According to r²SCAN, a Zr atom occupying an Y lattice site (Zr_{Y}) (next to 3 As, 2 Bi and 1 Se) in As2BiSeY4 (P2/m, #10) (1 in 16) has a density of states N(E) averaged over approximately EF ± 0.4 eV of 0.294 states/eV per atom.